crystal & case & theory & ⟨d(N-B)⟩ to the surface before the kick [Å] & QTAIM charge of the kicked N atom prior to the kick [e] & pre-recoil average Bader net charge of the boron atoms bonded to it [e] \\
\hline
freestanding 1L h-BN & recoil ejection of N from the surface, PKA: outermost N with 3 N–B bonds to the surface, direction: outward normal, cell: 4.06 nm², temperature: 0 K & r²SCAN & 1.44 & -2.22 & 2.22 \\